{"formula": "α-cristobalite SiO2(101) with 4.9 single silanols per nm²", "case": "C atom (in C12H29HfO4; bonded to H, O and 2 C; C-O 1.46 Å, C-C 1.51 to 1.52 Å) of reacted Hf(OiPr)4 (turned into C12H29HfO4 (with H from the slab, on O)), coverage 0.61 per nm²", "xc": "PBEsol ΔSCF on r2SCAN+rVV10 geometries", "remark": "its lab check passed, but had no case like this; other products may be lower", "C 1s XPS peak position on a binding-energy scale zeroed at the adsorbate-free surface's vacuum level and calibrated with one measured line [eV]": 292.03}